We ran r²SCAN+U on VCrAsO₆ (space group No. 102) (remark: without LO-TO splitting) and found that its highest zone-center phonon frequency is 810 cm-1. When ordered Rb₀.₅Li₀.₅BH₄ (space group No. 36) is calculated with DFT-r2SCAN (remark: has imaginary modes; without LO-TO splitting), the highest zone-center phonon frequency is 2457 cm-1. When V₂SrO₅ (space group No. 59) is calculated with r²SCAN+U (remark: without LO-TO splitting), the highest zone-center phonon frequency is 946 cm-1. When Cu₂F₅ (space group No. 15) is calculated with DFT-r2SCAN (remark: without LO-TO splitting), the highest zone-center phonon frequency is 560 cm-1.